DFT results

At the r2SCAN with semicore states level, an O atom (bonded to 1 In, 1 Ga and 2 Zn at 1.89 to 2.34 Å) in InGaZnO4 with an amorphous structure (quenched structure 2, no defects) (remark: such values missed their lab check; a learned potential made the glass) shows a quadrupole coupling C_Q of ¹⁷O of 3.67 MHz.